MoCoBe in Cmcm; r²SCAN; shear modulus 116 GPa; Young's modulus 296 GPa